DFT results

Calculations on C13H13NOSe (P-1) with r2SCAN+rVV10 yield a field gradient Vzz (O) of 14.5 ×10²¹ V/m², a field gradient's asymmetry (O) of 0.74, a quadrupole coupling size (O) of 8.96 MHz, a highest NQR line (O) of 2.47 MHz, a field gradient Vzz (N) of -3.84 ×10²¹ V/m² and a field gradient's asymmetry (N) of 0.15.

With r²SCAN, we obtain for Au2 Ba3 Rh1 (Pnma) a resistivity times mean free path along worst axis of 52.7 ×10⁻¹⁶ Ω m².

With r²SCAN, we obtain for Mg2 Pd8 Ta1 (C2/m) an electrons per atom (filled shells, Ta 5d) of 3.6, a band centre from the Fermi level (filled shells, Ta 5d) of -3.36 eV, an electrons per atom (filled shells, Pd 4d) of 9.4 and a band centre from the Fermi level (filled shells, Pd 4d) of -3.01 eV.

With r2SCAN+rVV10, we obtain for CH3NH3SnBr3 (Pm) a volume of 16.6 Å³ per atom.